Computed values

Calculations on Fe3Co (Cmmm, #65) (-1.5% uniaxial strain along [010]) with SevenNet-l3i5 (machine-learned potential) yield a strain energy of 0.504 meV per atom and a uniaxial normal stress (compression negative) of -0.484 GPa.
With r²SCAN, we obtain for MgCuZn4O6 (P3m1) (remark: doubtful) a density of states within about 0.4 eV of the Fermi energy of 0.184 states/eV per atom and an electron spin polarization in an energy window around EF of -80.48 %.